First-principles data

Q: What does r2SCAN give for Ag3O2Zn (Pc)?
A: The density is 8.16 g/cm³, the energy above competing phases is 48 meV/atom, the cohesive energy is 3.21 eV/atom and the states at Fermi level is 0.07 per eV per atom.